Computed values

formula; symmetry; theory; result
Th2MnN4; I4/mmm, tetragonal; r²SCAN; CBM effective mass 0.37 m₀
GaCr5; Cmmm, orthorhombic; r2SCAN with spin–orbit coupling; net spin magnetization 0.43 T
Y2MgAu4Zn3; P-4m2; r²SCAN; "unscreened free-carrier plasma energy ħω_p 5.53 eV; minimum principal-axis bare plasma energy ħω_p,min 4.44 eV; position of the lowest plasmon resonance 10.20 eV; plasmonic quality factor −ε1/ε2 at 633 nm 1.4; solar-weighted absorptance of an optically thick sample 27 %; daylight transmission at 10 nm thickness 45 %"
C11H4F3NS; P-1, triclinic; r2SCAN+rVV10; "3p orbital population per S atom (occupied states) 3.8; occupied S 3p band center relative to the valence band maximum -3.56 eV; 2p orbital population per F atom (occupied states) 5.2; occupied F 2p band center relative to the valence band maximum -6.39 eV"
AgCu3Ca2Ge4; P-4m2, tetragonal; r²SCAN; "interband contribution to ε2 at 0.5 eV 56; interband contribution to ε2 at 0.75 eV 33; interband contribution to ε2 at 1 eV 24; interband contribution to ε2 at 1.25 eV 26; interband contribution to ε2 at 1.5 eV 20; interband contribution to ε2 at 2 eV 7.6"
ThLi2Rb2S4; C2/m, monoclinic; HSE; calculated bandgap 3.43 eV
Sc2LaS4; Cmcm, orthorhombic; r²SCAN; "reflectance at 450 nm 22 %; reflectance at 550 nm 17 %; reflectance at 633 nm 13 %; reflectance at 650 nm 12 %"
C10H13O11Pr; P-1; r2SCAN+rVV10; "electron effective mass at 15° from [011] 1.6 m₀; electron effective mass at 11° from [01−1] 2.2 m₀; electron effective mass at 8° from the normal to the bc plane 12 m₀"
Zn2TcTi3; P4/mmm, tetragonal; r²SCAN; "electric field gradient (EFG) Vzz at technetium nuclei 5.00 ×10²¹ V/m²; electric field gradient asymmetry η at the technetium nucleus 0.10; modulus of the technetium nuclear quadrupole coupling e²Qq/h 15.6 MHz; frequency of the uppermost Tc NQR line 2.60 MHz; electric field gradient (EFG) Vzz at zinc nuclei -0.56 ×10²¹ V/m²; electric field gradient asymmetry η at the zinc nucleus 0.88"
Re2Cs3NCl10; I4/mmm, tetragonal; r2SCAN+rVV10; CBM effective mass 4.90 m₀
Au2PtAl; P4mm; r²SCAN; "absorption cross section per unit volume of a small sphere in water from 400 to 700 nm 24 μm²/μm³; absorption cross section per unit volume of a small sphere in water from 700 to 1350 nm 2.9 μm²/μm³"
ScSrSi4N7; P6_3mc, hexagonal; r²SCAN; "band-gap shift per unit pressure 26.7 meV/GPa; calculated band gap volume deformation potential -5.25 eV; calculated volume deformation potential of the minimum direct band gap -4.99 eV; modulus of hydrostatic compression 197 GPa"
ZnSr3Si2; P2_1/c, monoclinic; r²SCAN; CBM effective mass 2.00 m₀
Cs2Ni2US4; C2/m; r²SCAN; "magnetic moment on the nickel atom 0.86 μB; magnetic moment on the uranium atom -1.93 μB"
ZrSiSe; P4/nmm; r²SCAN; "electric field gradient (EFG) Vzz at zirconium nuclei 2.97 ×10²¹ V/m²; electric field gradient asymmetry η at the zirconium nucleus 0.00; modulus of the zirconium nuclear quadrupole coupling e²Qq/h 12.7 MHz; frequency of the uppermost Zr NQR line 3.80 MHz; electric field gradient (EFG) Vzz at silicon nuclei -5.20 ×10²¹ V/m²; electric field gradient asymmetry η at the silicon nucleus 0.00"
SnPt2Sr2; C2/c, monoclinic; r²SCAN; "interband contribution to ε2 at 3 eV 8.5; interband contribution to ε2 at 5 eV 6.3"